{"compound": "Cs3RbAg2As2", "space_group": "Pm", "method": "r²SCAN + spin-orbit coupling", "r2SCAN Eg w/ SOC [eV]": 1.25}
{"compound": "Ag3TaSe4", "space_group": "P-43m", "method": "r²SCAN+rVV10", "bulk modulus K [GPa]": 24}
{"compound": "Lu₂SiAt₂", "space_group": "R3̄m, No. 166", "method": "r²SCAN+rVV10", "formation energy from the elements [eV/atom]": -1.07}
{"compound": "Y₄CICl₄", "space_group": "C2/m, No. 12", "method": "r²SCAN+rVV10", "N(EF) including spin-orbit coupling [per eV per atom]": 0.40}
{"compound": "Ni₂MnF₆", "space_group": "P3̄1m, No. 162", "method": "r²SCAN+U", "shear modulus [GPa]": 39.0, "Young's modulus [GPa]": 104, "Poisson's ratio (μ)": 0.33, "density [g/cm^3]": 4.53, "bulk modulus [GPa]": 100, "universal elastic anisotropy index": 0.56}
{"compound": "FrPd₂O₃", "space_group": "R3̄m, No. 166", "method": "r²SCAN", "dNN(Pd–O) [Å]": 2.04, "dNN(Fr–O) [Å]": 2.98}
{"compound": "MnTiS3", "space_group": "R-3", "method": "r²SCAN", "calculated band gap Eg [eV]": 0.76}
{"compound": "C₁₃H₁₀N₄S", "space_group": "C2/c, No. 15", "method": "r²SCAN+rVV10", "hydrostatic pressure coefficient of the energy gap [meV/GPa]": -45.4, "calculated band-gap deformation potential dE_g/d ln V [eV]": 0.50, "calculated direct-gap volume deformation potential aV [eV]": 0.40, "bulk modulus [GPa]": 11.0}
{"compound": "Rb₂PbMgF₆", "space_group": "Fm3̄m, No. 225", "method": "r²SCAN", "⟨V_Bader⟩(Rb) [Å3]": 25.4, "⟨V_Bader⟩(Pb) [Å3]": 20.2, "⟨V_Bader⟩(Mg) [Å3]": 4.5, "⟨V_Bader⟩(F) [Å3]": 15.8}
{"compound": "LaZn₃Ti₄O₁₂", "space_group": "Im3̄, No. 204", "method": "r²SCAN+U", "number of 5d electrons per lanthanum atom in filled states": 1.1, "normalized first moment of the occupied La 5d projected density of states about EF [eV]": -5.85, "number of 4f electrons per lanthanum atom in filled states": 0.2, "normalized first moment of the occupied La 4f projected density of states about EF [eV]": -4.66, "number of 3d electrons per zinc atom in filled states": 9.9, "normalized first moment of the occupied Zn 3d projected density of states about EF [eV]": -7.75}
{"compound": "Y₃Ag₃Zn₈", "space_group": "Immm, No. 71", "method": "r²SCAN", "formation energy from the elements [eV/atom]": -0.34}
{"compound": "La₃AgAl₃", "space_group": "C2/m, No. 12", "method": "r²SCAN", "elastic constant C11 [GPa]": 93.1, "elastic constant C12 [GPa]": 30.3, "elastic constant C13 [GPa]": 34.3, "elastic constant C22 [GPa]": 87.5, "elastic constant C23 [GPa]": 26.7, "elastic constant C33 [GPa]": 70.5}
{"compound": "ZrNi₄Ru", "space_group": "F4̄3m, No. 216", "method": "r²SCAN", "calculated band gap Eg [eV]": 0.00}
{"compound": "Rb2(NH3)2C2", "space_group": "C2/m", "method": "r²SCAN shifted to the HSE06 gap", "n (E ∥ b, λ = 589 nm)": 1.64, "refractive index at 589 nm in a direction 12° from the a axis": 1.69, "principal refractive index at 589 nm (axis inclined 22° to c)": 1.74}
{"compound": "Sr₂NpHfO₆", "space_group": "C2/m, No. 12", "method": "r²SCAN+U", "magnitude of the Hf quadrupole coupling constant [MHz]": 420, "frequency of the uppermost Hf NQR line [MHz]": 89.9}
{"compound": "zincblende cobalt monoxide", "space_group": "F4̄3m, No. 216", "method": "r²SCAN+U", "average Co Bader charge [e]": 1.29, "average O Bader charge [e]": -1.29}